First-principles data

According to LAK with a full core hole on r2SCAN geometries, an O atom (neighbours Ga at 1.81 Å (which has 4 O), Zn at 2.01 Å (4 O), In at 2.08 Å (5 O)) in low-density amorphous structure of InGaZnO₄ at 5.24 grams per cubic centimetre (no defects, quench #8, broadening = 1 eV, energy calibrated to expt. ZnO peak) (remark: not checked against measurements; a learned potential made the glass) has an O K-edge absorption cross section at the 1st of 3 peaks of 1.07 Mb, a peak absorption cross section at the oxygen K edge (2nd peak out of 3) of 0.67 Mb and a peak absorption cross section σ_peak at the oxygen K edge (3rd peak out of 3) of 0.50 Mb.
According to DD-PBE0 on HSE06 geometries, the carbon–silicon complex (CN–SiB) in h-BN (P6₃/mmc, No. 194) (at the measured lattice, charge +1, spin 1/2, about Cs symmetry, nucleus: N with 3 B at 1.43 to 1.46 Å, 2.47 Å from the atom with the most spin, mean of 2 alike) has an a_iso(¹⁴N) of 2.77 MHz, a ¹⁴N anisotropic hyperfine constant b (A∥ = a + 2b) of 1.86 MHz, a quadrupolar coupling constant C_Q for nitrogen-14 of -0.50 MHz and a N↑ − N↓ in the atom's Voronoi cell of 0.033 electrons.
At the r2SCAN ΔSCF on r2SCAN+rVV10 geometries level, a Si atom (bonded to 2 H and 2 N, and to 4 Mo of the surface) of intact adsorbed SiH2(NHtBu)2 on adsorbate-free Mo (110) facet (at a coverage of 0.65/nm²) (remark: its lab check passed, but had no case like this; at best metastable, as a reacted form is lower) shows a Si 2p3/2 binding energy (referenced to the Fermi level, calibrated to one measured line) of 100.82 eV.
At the ωB97M-V//ωB97X-D3(BJ) level, the gas-phase ligand exchange Al(CH3CH(CH3)O)(CH3)2 + GeH4 → AlH(CH3CH(CH3)O)(CH3) + GeH3CH3 (remark: not checked against measurements) shows a 298 K reaction enthalpy of 17.8 kJ/mol, a ΔG_r at 1 bar and 100 °C of 18.1 kJ/mol, a ΔG_r at 1 bar and 200 °C of 17.7 kJ/mol, a ΔG_r at 1 bar and 300 °C of 17.3 kJ/mol and a ΔG_r at 1 bar and 400 °C of 16.8 kJ/mol.
At the r2SCAN on r2SCAN+rVV10 geometries level, a C atom (bonded to 3 F and C) of intact adsorbed CF3COOH on clean anatase-TiO₂(101) slab (at a coverage of 0.86/nm²) shows a Bader charge on C in the ground state of 1.92 e, a Bader charge of C with the core hole (hole charge included) of 0.95 e and a Bader electron gain ΔN of the adsorbate in response to core ionization (overestimates the transferred charge) of 0.12.
At the r2SCAN level, In on Ga's site next to Si on Ga's site in wurtzite GaN (P63mc) (charge +1, C1 symmetry, local vibrational mode: the 3rd highest of 7, mainly a stretch of N-Si) (remark: may lie within the host's longitudinal optical band) shows a Δω_harm (²⁸Si→³⁰Si at defect Si) of -3.8 cm-1 and an isotopic shift in harmonic frequency on replacing ¹⁴N with ¹⁵N at a site 1.78 Å from the defect's Si of -14.8 cm-1.
At the transition-state theory on r2SCAN+rVV10 level, the etch step (*O)3SiF + HF(g) + NH3(g) → (*O)2SiF2 + *OH + NH3(g) (HF breaking the Si-O back bond, with NH3 as the proton's relay) on amorphous SiO₂ (4.1 OH/nm²) (Si site, starting bonds (Å): F 1.59, O 1.60, O 1.63, O 1.63, cell 1.45 nm²) (remark: this method missed its lab check on barriers; one patch of a glass that a learned potential made; one site of one small amorphous model; the products lie above the transition state; the reference surface relaxed to a lower form; the surface is metastable, as it has a lower form) shows a log10(k/s⁻¹) from the adsorbed state at 25 °C of 4.4, a log10(k/s⁻¹) from the adsorbed state at 250 °C of 8.2 and a log10(k/s⁻¹) from the adsorbed state at 600 °C of 10.2.
At the RPBE on r2SCAN geometries level, vacancy-mediated migration of manganese in Mo₃Al (Pm3̄n, No. 223) (occupying the Mo lattice site, associated with a missing Mo atom) shows a m_Mn at the TS of 2.16 μ_B.
According to rev-vdW-DF2//r2SCAN+rVV10, the etch step (*Ge)(*GeH)2Ge(NH2) + HCl(g) → (*Ge)(*GeH)GeCl(NH2) + *GeH2 (HCl breaking the Ge-Ge chain bond) on Ge(110), with one H on each top Ge atom (1.36 nm² cell) (remark: not checked against measurements) has a reaction energy from separated reactants to product of 0.80 eV.
At the HISS level, V_Ga near the HfO₂/GaN(0001) interface (1.6 Å into the GaN from interface 2, the N face, (000-1), of GaN against HfO2, at a site bonded to 4 N, Fermi level at the VBM of GaN, against α-Ga) (remark: one site in one model; includes a wider rearrangement of the stack; not converged with the cell's size; a hybrid's energy for a metal is a doubtful reference; not checked against measurements) shows a defect formation energy E_f for q = -3 of 12.08 eV.
At the HSE06 level, the scandium–tantalum complex (ScHf–TaHf) in HfZrO₄ (Pc, No. 7) (polar orthorhombic phase, Hf and Zr in alternate (001) planes, charge +1, spin 1/2, about C1 symmetry, nucleus: O with 2 Zr at 2.04 to 2.15 Å and 1 Hf at 2.15 Å, 2.76 Å from the atom with the most spin) shows a local p-channel spin population (PAW-sphere projection) of 0.022 electrons.
According to PBEsol (partly with r2SCAN force constants) + T-matrix and Boltzmann transport, a tungsten substitutional on gallium (WGa) in β-Ga₂O₃ (C2/m, No. 12) (octahedral Ga site, charge state +2, 1 unpaired electron, no phonon–free-carrier scattering, 1×10²⁰ cm⁻³) (remark: the same calculation in r2SCAN missed its lab check on dopants that give free carriers; the defect's scattering is probably a little low; leaves out scattering by the defect's spin or reorientation) has an average phonon-defect scattering rate at 1.5 THz of 5.9 ns⁻¹, an average phonon-defect scattering rate at 2 THz of 54 ns⁻¹, an average phonon-defect scattering rate at 3 THz of 110 ns⁻¹, an average phonon-defect scattering rate at 4 THz of 82 ns⁻¹ and an average phonon-defect scattering rate at 6 THz of 81 ns⁻¹.
At the harmonic transition-state theory on optB88-vdW//rev-vdW-DF2 level, the reaction N2H4* + F* → NH2NH* + HF* on Hf/N-terminated HfN(100) (remark: the same calculation in rev-vdW-DF2 missed its lab check on barriers; freeing the products takes more than this barrier; a lower minimum lies just before the saddle; probably too high; no saddle, and the path may rise further; a reactant or product has no intact minimum) shows a log10 k_fwd (s⁻¹ per site, unit coverages) at 200 °C of -0.9, a log10 k_fwd (s⁻¹ per site, unit coverages) at 300 °C of 1.7 and a log10 k_fwd (s⁻¹ per site, unit coverages) at 400 °C of 3.6.
According to r2SCAN, a Ga atom (bonded to 5 O; 3.37 Å from the defect) at an O vacancy with one H 3.9 Å away (charge -1; as H on metal; the missing O was bonded to 2 Ga and 1 Zn; the metals nearest to the vacant site are Ga at 1.3 Å, Ga at 2.1 Å, In at 2.1 Å, Ga at 3.3 Å and Ga at 3.4 Å) in amorphous In-Ga-Zn-O (In:Ga:Zn = 1:2:1) (remark: such values missed their lab check; a learned potential made the glass; metals trap two of the electrons, and in HSE06 such forms are almost never as stable as charge +1; the sign means little, as η is near 1) has a C_Q(⁷¹Ga) of -18.2 MHz and a quadrupolar asymmetry parameter η_Q of 0.95.
At the r2SCAN with HSE06 band edges level, the hydrogen interstitial (Hᵢ) in Zn₄SeS₃ (P4̄3m, No. 215) (alloy with an ordered atomic arrangement) (remark: a lower state may be missing) shows a maximum stable charge state of 1 e and a lowest value of q among the stable charge states of -1 e.
According to RPBE on rescaled r2SCAN geometries, a free-standing 0.91 nm thick (112) film of Al3Ti (I4/mmm) (D022 structure, 4 atomic layers, 300 K, current along [11-1]) (remark: not checked against measurements; functionals differ widely on its moments) has a ballistic electrical conductance per unit width with a rigid -0.2 eV shift of the Fermi level of 5.46 G₀/nm, a ballistic electrical conductance per unit width with a rigid -0.1 eV shift of the Fermi level of 5.90 G₀/nm, a ballistic electrical conductance per unit width with a rigid +0.1 eV shift of the Fermi level of 4.75 G₀/nm and a ballistic electrical conductance per unit width with a rigid +0.2 eV shift of the Fermi level of 4.25 G₀/nm.
At the r2SCAN level, the V_N + 2H defect close to the interface of Si₃N₄ on the polar faces of GaN (1.4 Å from the Si₃N₄/Ga-face GaN(0001) interface (interface 1), on the GaN side) (remark: one site in one model; its depth differs with its charge; not checked against measurements) shows a binding energy against dissociation into 2 free H atoms (positive = bound), with charge +1 conserved of 4.44 eV, a binding energy against dissociation into 2 free H atoms (positive = bound), with charge 0 conserved of 3.91 eV and a binding energy vs. 2 free H atoms (bound if > 0), Fermi energy at the conduction-band minimum of GaN of 4.44 eV.
At the ωB97M-V//PBE0-D3(BJ) level, the gas-phase reaction [RhCl(PF3)2]2 → 2 RhCl(PF3)2 (remark: not checked against measurements) shows an enthalpy change of dissociation at 298 K of 252.3 kJ/mol, a ΔG (298 K, 1 bar) of 186 kJ/mol, a ΔG (500 K, 1 bar) of 139 kJ/mol and a ΔG (700 K, 1 bar) of 94 kJ/mol.
According to HSE06, the oxygen–oxygen complex (Oᵢ–Oᵢ) in HfO₂ (Pca2₁, No. 29) (charge -1, spin 1/2, about C1 symmetry, nucleus: O with 3 Hf at 2.03 to 2.29 Å, 4.03 Å from the atom with the most spin) (remark: this charge is never the stable one; the electron may be partly the host's own) has a ¹⁷O principal hyperfine coupling constant (smallest in magnitude) of 0.28 MHz, an intermediate-magnitude principal value of the ¹⁷O hyperfine tensor of 0.36 MHz, a ¹⁷O principal hyperfine coupling constant (largest in magnitude) of -13.3 MHz and a core spin-polarisation contribution to A_iso(¹⁷O) of 3.61 MHz.
According to PBEsol at r2SCAN's lattice, the carbon–hydrogen complex (C(As)–Hᵢ) in CuAu-I ordered InGaAs₂ (In and Ga in alternate (001) planes (the real alloy is mostly random), charge 0, Cs symmetry, local vibrational mode: the 2nd highest of 6, a bend or wag of H across its bond to C) (remark: the structure may be metastable in r2SCAN) has a harmonic vibrational frequency (64-site supercell, single k-point) of 799 cm-1.
At the r2SCAN level, Si at the Σ5 (001) twist boundary in face-centred cubic Al (Al substitutional site, 1.2 Å off the boundary plane, 1 solute/0.80 nm²) (remark: this method missed its lab check) shows an energy of the segregated solute minus that of the solute on a substitutional site in bulk Al of -0.28 eV.
At the HISS level, an O vacancy with added S near the interface of SiO2 on the polar faces of 4H-SiC (0.9 Å into the amorphous SiO2 from interface 1, the Si face, (0001), of 4H-SiC against SiO2) (remark: one site in one model; one charge is only metastable; its rebonding leaves an atom further out short of a bond; the same calculation in HSE06 missed its lab check) shows a (+2/+1) charge transition level above the VBM of 4H-SiC of -0.02 eV.
At the RPBE on rescaled r2SCAN geometries level, F bound to the Nb vacancy in Nb₂N (P3̄1m, No. 162) (F adjacent to 3 Nb and 3 N, including the cost of creating the Nb vacancy, relative to gas-phase F₂ and pure niobium) (remark: not checked against measurements) shows a heat of solution without zero-point correction of 0.17 eV and an E_sol incl. r2SCAN ZPE of 0.21 eV.
At the HSE06 level, the hafnium–vacancy complex (HfAl–VAl) in theta-Al₂O₃ (charge 0, spin 1, on the Al site with 4 O at a mean 1.77 Å and the Al site with 4 O at a mean 1.77 Å, about Cs symmetry, nucleus: Al with 4 O at 1.75 to 1.79 Å, 3.17 Å from the atom with the most spin, mean of 2 alike) (remark: the ground state is unsure) shows an e²qQ/h of ²⁷Al of 4.74 MHz, an electric field gradient asymmetry parameter of 0.65, a N↑ − N↓ in the atom's Voronoi cell of -0.001 electrons and a local p-channel spin population (PAW-sphere projection) of -0.001 electrons.
At the r2SCAN level, an O atom (bonded to 2 Ga and 1 Zn; 3.09 Å from the defect) at an O vacancy holding two H (charge +2; as one H on metal and a hydroxyl; the missing O was bonded to 2 Ga and 1 Zn; nearest metals Ga at 1.7 Å, Zn at 2.0 Å, Ga at 2.5 Å, Zn at 2.9 Å and Ga at 3.1 Å) in amorphous gallium-zinc oxide (2:1 Ga:Zn) (remark: such values missed their lab check; a learned potential made the glass; includes a lasting rearrangement of the glass) shows a ¹⁷O C_Q of 5.43 MHz and a quadrupolar asymmetry parameter η_Q of 0.59.
At the PBEsol level, rutile-structured TiO₂ with 1 magnesium substituted for titanium and 1 missing oxygen atom per 8 formula units (lowest-energy configuration found, (101) film coherently strained to RuO₂, space group P1) (remark: not checked against measurements; for one orientation of the dopants; the film keeps a shear from its dopants' order) shows an in-plane strain imposed via the basal lattice parameter (positive = tensile) of -3.11 % and an in-plane epitaxial strain applied through c (positive for tension) of 4.05 %.
At the binary-encounter-Bethe (BEB) theory on G0W0 levels//ωB97X-D3(BJ) level, gaseous ZrCl(OMe)3 (name: chlorotrimethoxozirconium) (remark: not checked against measurements) shows a total ionisation cross section σ_ion for 100 eV electrons of 22.2 Å², a total ionisation cross section σ_ion for 200 eV electrons of 18.0 Å², a total ionisation cross section σ_ion for 500 eV electrons of 10.7 Å² and a total ionisation cross section σ_ion for 1000 eV electrons of 6.54 Å².
According to r2SCAN+rVV10, the etch step CH2F2(g) → CH2F (on 1 Cu) + F (on 1 Cu), with the surface's Cu-Cu and Cu-Cu formed (CH2F2 breaking its C-F bond) on bare (111)-oriented Cu₂O substrate (1.24 nm² slab model) (remark: the saddle covers only a later part of the step; the surface is metastable, as it has a lower form) has a dipole change Δμ per cell along the outward surface normal (TS minus starting surface) of 0.03 e Å.
According to HSE06, an erbium substitutional on yttrium (ErY) in YAl₃N₄ (Cm, No. 8) (alloy with an ordered atomic arrangement) has a nearest-neighbour Er–N distance, charge state +1 of 2.12 Å, a Δr(Er) from the lattice site, q = +1 of 0.11 Å, a nearest-neighbour Er–N distance, charge state 0 of 2.12 Å and a Δr(Er) from the lattice site, q = 0 of 0.01 Å.
At the r2SCAN+rVV10 level, the reaction Si-N + CH3OH → Si-OCH3 + H-N of one molecule with one Si-N bond in Si₂N₂O in the amorphous state (single bond of length 1.73 Å chosen for a low saddle-point energy, nearest neighbours 1 O and 3 N for the attacked Si and 3 Si for the leaving N, angles to the bond at the latter 93° and 156°) (remark: barely checked against measurements; a learned potential made the glass; other bonds change too; probably about 0.2 eV too low, to judge by coupled cluster on molecules; includes the molecule's move from another atom, where it may react more easily; the attacked bond doesn't fully break; a higher saddle may lie on the way) shows a barrier to reaction from the molecule's energetically most favourable state beside the bond of 1.03 eV.
At the LDA on r2SCAN+rVV10 geometries level, a wurtzite Al₀.₆₇Sc₀.₃₃N(0001) thin-film capacitor with its top and bottom Pt(111) electrodes shorted together (8 cation planes thick, ordered alloy with zigzag chains of the rarer cation, fcc Pt strained to fit the film, abrupt single-domain model, with 1 N removed and 1 O added for each outermost cation at its top interface, polarized away from the top interface) (remark: not checked against measurements; includes any change in the interface's reconstruction) shows an interface N replacement energy vs. the stoichiometric interface and N₂ and O₂ at 0 K (uncorrected) of -3.03 eV per N replaced.
At the DD-RSH-CAM level, the potassium interstitial (Kᵢ) in B20 RuSi (remark: the guest may have taken a host atom's site) shows a nearest-neighbour K–Ru distance, charge state +1 of 2.44 Å and a nearest-neighbour K–Ru distance, charge state 0 of 2.44 Å.